DFT results

gaseous SiMe2(NMe2)⁺, singlet, cation of: (dimethylamido)dimethylsilicon
functional: ωB97X-D3(BJ)
Hirshfeld charge on the Si atom: 0.65 e
Hirshfeld charge on each methyl ligand: 0.08 e
Hirshfeld charge on the dimethylamido ligand: 0.19 e

N2H4 adsorbed on bare θ-TaN(0001), ending in Ta, coverage 1.12 per nm², reacted: split into 2 × NH2 (on Ta), 1 N-N bond opened
functional: rev-vdW-DF2
remark: the same calculation in r2SCAN+rVV10 missed its lab check; the surface is metastable, as it has a lower form; other products may be lower
reactive adsorption energy from the gas (negative if exothermic): -5.56 eV

polar o-ZrO2 with 9.38% of the cations replaced by Sr and 4.69% of the O sites left vacant as compensation, zero external stress, one Zr29Sr3O61 SQS supercell, one domain, index 1 for the long axis and 3 for the polar axis, pointing along P relative to fluorite
functional: r²SCAN+rVV10
remark: not checked against measurements
piezoelectric constant d33: -4.5 pm/V
piezoelectric constant d31: 4.8 pm/V
piezoelectric constant d32: -3.9 pm/V
piezoelectric constant d15: 7.3 pm/V
piezoelectric constant d24: 11.9 pm/V
piezoelectric constant d33,f of a clamped film (along c): -4.10 pm/V

wurtzite AlN with 12.5% Be and 12.5% Si on the cation sublattice, stress-free, one Al36Be6Si6N48 SQS, homogeneous ferroelectric reversal along the path through the layered-hexagonal nonpolar reference
functional: r²SCAN
remark: the same calculation in r2SCAN+rVV10 missed its lab check; real films switch at far lower fields
intrinsic coercive field from the path's steepest slope (forward): 34.7 MV/cm
intrinsic coercive field from the path's steepest slope (backward): 33.8 MV/cm

bixbyite indium sesquioxide (Ia-3), Zn_In, charge 0, spin 1/2, on the In site with 6 O at a mean 2.19 Å, about C2 symmetry, nucleus: O with 1 Zn at 2.10 Å and 3 In at 2.22 to 2.42 Å, with the most spin, mean of 2 alike
functional: PBEsol on HSE06 geometries
remark: a lower, rearranged state exists
isotropic ¹⁷O hyperfine coupling a: -31.2 MHz
axial ¹⁷O hyperfine coupling b (A∥ = a + 2b): -50.6 MHz
quadrupole coupling eQVzz/h of ¹⁷O: -5.80 MHz
net spin on the atom (in its Voronoi cell): 0.335 electrons

W replacing one S atom in an isolated Janus WSSe monolayer of 2H type
functional: HSE
remark: such values missed their lab check
transition level above valence band (+2/+1): -0.50 eV
transition level below conduction band (+2/+1): 2.74 eV
transition level relative to the vacuum level (+2/+1): -6.32 eV
transition level above valence band (+1/0): 0.76 eV
transition level below conduction band (+1/0): 1.48 eV
transition level relative to the vacuum level (+1/0): -5.05 eV

amorphous HfO2 surface with an OH density of 6.7 nm⁻², reaction C6H6N* + H2 → aniline + H* at a full inhibitor layer of aniline (bound by aniline + OH* → C6H6N* + H2O; 4.2 per nm²), surface cell area 1.19 nm²
functional: optB88-vdW//r²SCAN+rVV10
remark: r2SCAN+rVV10 missed its lab check on layers' densities and losses; one patch of a glass that a learned potential made
reaction energy (from the separated reactants to the adsorbed products): 0.90 eV
reaction energy (from the separated reactants to the separated products): 1.67 eV
desorption energy of the gaseous product: 0.77 eV

the gas-phase dissociative electron attachment e⁻ + MoCp(allyl)(CO)2 → MoCp(CO)2 + allyl⁻
functional: r²SCAN-D4//ωB97X-D3(BJ)
remark: not checked against measurements
thermochemical threshold energy at 0 K: 2.86 eV